{"formula": "tetragonal Ba₂HfS₄", "sg": "I4/mmm, tetragonal", "case": "gap: G0W0, wavelength: 589, thickness: 500", "xc": "G₀W₀@r²SCAN", "computed Eg (G0W0, target gap for shifting the spectrum) [eV]": 2.07}